DFT results

Task: estimate the r2SCAN+rVV10 result for a neutral S atom on N's site in InN(10$\bar{1}$0) clean surface (surface cell area 1.61 nm²).
Answer: QTAIM charge of the S atom in the top atomic layer -0.95 e, Bader atomic charge of S in layer 2 -1.02 e, Bader partial charge on sulfur in the 3rd atomic layer -1.07 e, net Bader charge of the sulfur atom in the fourth atomic layer -1.05 e and Bader charge of S in the sixth atomic layer -1.06 e